Calculated properties

According to DFT-HSE06, V4Ru4Ni5 (space group I4/m, tetragonal) (remark: doubtful: it includes the strain energy of another functional's geometry) has a formation energy of -0.14 eV per atom.

At the DFT-PBEsol level, BeCdSn2As4 (space group I-4) shows a formation energy of -0.11 eV per atom.